Computed values

Within harmonic transition-state theory on optB88-vdW//rev-vdW-DF2, the reaction CH3C(CH2)CH3* → CH3C(CH2)CH2* + H* on Al-terminated RuAl(100) precovered with 1.9 tmm per nm² (1.07 nm² cell, tmm: trimethylenemethane) (remark: the same calculation in rev-vdW-DF2 missed its lab check on clean surfaces' barriers; any barrier to entering the layer is left out) is found to have a log10 of the reaction probability per collision from the gas (300 °C, if the layer doesn't block it) of -5.1.

SiCl4 on GaN(10-10) where each outermost Ga holds one OH and each outermost N holds one H (molecularly adsorbed at 1.01 per nm²) was studied in RPBE-D3//r²SCAN+rVV10 (remark: not checked against measurements; at best metastable, as a reacted form is lower in r2SCAN+rVV10), where its adsorption energy (negative if bound) equals -0.34 eV.

Within r²SCAN, an O vacancy in an Mo(110)-electrode stack of (010) m-HfO2 holding 5.6 more O per nm² (distance to the outermost electrode plane 9.8 Å, interface 1, in HfO2 (monoclinic), coordination 3 Hf, sheet density 9.4×10¹³ cm⁻²) (remark: one site in one model; not checked against measurements) is found to have a formation energy at the electrode's Fermi level (against O2 molecules) of 6.85 eV, a scavenging energy to move this site's O into the electrode (negative if favourable) (between the electrode's inner atoms) of 6.00 eV and an energy to move this site's O to the nearer interface (negative if favourable) of 2.95 eV.

Within PBEsol on rescaled r²SCAN geometries, interstitial B in nickel monoaluminide (Pm-3m) (B at the most stable site, with 2 Ni and 4 Al neighbors, relative to α-rhombohedral boron) (remark: not checked against measurements) is found to have a solution energy (without zero-point energy) of 2.79 eV.

The etch step (*Ge)(*GeH)(*Si)Si(OH) + HBr(g) → (*Ge)(*GeH)(*Si)SiBr + H2O(g) (HBr replacing OH) on (100) surface of Si0.5Ge0.5 whose dimers each carry OH on silicon and H on germanium, on alternate sides of the row (target Si bound before the step to O at 1.66 Å, another Si at 2.36 Å and two Ge neighbours at 2.40 and 2.47 Å, 1.66 Å bond severed, in-plane cell area 1.22 nm²) was studied in HSE06-D3(BJ)//r²SCAN+rVV10 (remark: r2SCAN+rVV10 missed its lab check on barriers; one random arrangement of the alloy), where its activation barrier (from the adsorbed state) equals 0.64 eV, its transition-state energy (relative to the separated reactants) equals 0.15 eV and its reverse barrier (from the adsorbed products) equals 0.96 eV.

Within HSE06 on r²SCAN geometries, an O atom (bonded to 1 In and 2 Ga; to 2 In and 2 Ga without the defect; 3.24 Å from the defect) at an O vacancy holding one H (charge +1; as H on metal; the missing O was bonded to 3 Ga; nearest metals Ga at 1.6 Å, Ga at 2.1 Å, Ga at 2.7 Å, Ga at 2.8 Å and In at 3.3 Å) in amorphous InGaZnO4 (cooled at 3 K/ps) (remark: such values missed their lab check; a learned potential made the glass; includes a lasting rearrangement of the glass) is found to have a quadrupole coupling C_Q of ¹⁷O of 3.65 MHz.

Within r²SCAN+rVV10, an unsupported (101) nanosheet comprising 3 cationic layers of t-HfO2 (P42/nmc) (4 O removed from each face of the 45 Å² slab cell with 2 F added for each one, indexed using cell edges of 3.6, 3.6 and 5.2 Å) (remark: not checked against measurements; it may have no barrier to the lower form; only metastable; the k-mesh can miss a band edge) is found to have an ionisation energy (mean of both faces) of 10.54 eV, an electron affinity (mean of both faces) of 5.08 eV and a calculated band gap (counting any surface states) of 5.5 eV.

Within r²SCAN+rVV10, a surface Mo atom (bonded to O and 10 Mo, and to O of the adsorbate; 1.1 Å below the adsorbate-free surface's top heavy atom) beside intact adsorbed MeOH on Mo(110)-(2×1) with 0.5 ML of O in threefold hollow sites (coverage 0.89 × 10¹⁴ cm⁻²) is found to have a bond length Mo-O of 2.04 Å, a shortest bond length Mo-Mo of 2.59 Å, a longest bond length Mo-Mo of 3.18 Å and a bond length Mo-O (to the adsorbate) of 2.41 Å.